We ran r2SCAN on Ti6AlSiC4 (P-6m2) and found that its N(E) within ~0.4 eV of EF is 0.289 states/eV per atom.